Computed values

CH3N(CH2)CH3* → CH3N(CH)CH3* + H*, Al/Cu-terminated θ-CuAl2(101)
functional: optB88-vdW//rev-vdW-DF2
remark: the same calculation in rev-vdW-DF2 missed its lab check
activation energy (Ea) relative to the adsorbed reactant state: 1.14 eV

the reaction Rh(acac)(cod)* → Rh(cyclo[CH2CH2CHCHCH2CHCHCH])(acac)* + H* on Rh(111) precovered with 11.4 Al per nm², 1.57 nm² cell, acac: acetylacetonate, cod: 1,5-cyclooctadiene
functional: r2SCAN+rVV10//rev-vdW-DF2
remark: the same calculation in rev-vdW-DF2 missed its lab check on clean surfaces' barriers; a bond is so stretched that an adsorbate may be little more than its pieces; the layer has a lower arrangement that the search missed; the search may have missed a lower arrangement of the layer; the slab's lower magnetic state isn't used
activation energy (Ea) relative to the adsorbed reactant state: 1.44 eV

CHCHCHCHCH* → CHCHCHCHC* + H* on the Si-terminated Mo5Si3(110) surface
functional: optB88-vdW//rev-vdW-DF2
remark: the same calculation in rev-vdW-DF2 missed its lab check
activation energy (Ea) relative to the adsorbed reactant state: 1.00 eV

reaction Al(C2H5)3I* → Al(C2H5)2I* + C2H5* on Al/Cu-terminated η2-CuAl(001) (axes b < c < a)
functional: optB88-vdW//rev-vdW-DF2
remark: the same calculation in rev-vdW-DF2 missed its lab check
activation energy (Ea) relative to the adsorbed reactant state: 0.37 eV

reaction IrCl* → Ir* + Cl* on Al/Ir-terminated IrAl(110) precovered with 3.9 I per nm², lateral cell area: 1.02 nm²
functional: RPBE//rev-vdW-DF2
activation energy (Ea) relative to the adsorbed reactant state: 0.55 eV
reverse reaction barrier with respect to separately adsorbed products: 0.26 eV
ΔEa,app (covered − clean), with gas-phase reference states: 0.47 eV

bond-breaking step RuOF4* → RuOF3* + F* on oxygen-precovered ruthenium (0001), 9.8 O nm⁻², lateral cell area: 1.02 nm²
functional: optB88-vdW//rev-vdW-DF2
remark: the same calculation in rev-vdW-DF2 missed its lab check on clean surfaces' barriers; the layer rearranges into a higher form than its reference, and a lower one may exist; the barrier may be too high, as the path starts above the reactants' lowest state; the path may rise further; only an estimate, as no saddle converged
activation energy (Ea) relative to the adsorbed reactant state: 0.65 eV

the reaction CH3CH2CH2C* → CH3CH2CHC* + H* on Ir(100)
functional: rev-vdW-DF2
remark: this method missed its lab check
activation energy (Ea) relative to the adsorbed reactant state: 0.64 eV

SiH2I2* → SiHI2* + H* on the Si-terminated tetragonal WSi2(112) surface with 4.0 N(CH3)2/nm² preadsorbed, lateral cell area: 1.24 nm²
functional: optB88-vdW//rev-vdW-DF2
remark: the same calculation in rev-vdW-DF2 missed its lab check on clean surfaces' barriers; the barrier may be too low, as DFT didn't follow the whole path
activation energy (Ea) relative to the adsorbed reactant state: 0.72 eV
reverse reaction barrier with respect to separately adsorbed products: 1.12 eV
ETS − E(gas-phase reactant): 0.20 eV